At the r2SCAN on r2SCAN+rVV10 geometries level, a surface Hf atom (bonded to 4 O and 3 F; 2.7 Å below the adsorbate-free surface's top heavy atom) beside intact adsorbed SiMe3Cl on F-terminated m-HfO2(-111) (18.3 F nm⁻²) (adsorbed at a surface density of 0.76 × 10¹⁴ per cm²) (remark: the surface is metastable, as it has a lower form; a bond of the surface opens) shows a Bader charge on Hf in the ground state of 2.67 e and a final-state partial charge on Hf from Bader analysis, including the charge of the core hole of 2.84 e.